Y2Rh4In3 (P-3m1) by PET-OMat-S (machine-learned potential) => volume per atom 19.1 Å^3/atom
VCrFe4Pt18 (I4/mmm), -1.6% biaxial strain in the (001) plane by PET-OMat-S (machine-learned potential) (remark: not the ground state) => strain energy 5.941 meV/atom, direction-averaged in-plane stress σip (positive for tension) -4.190 GPa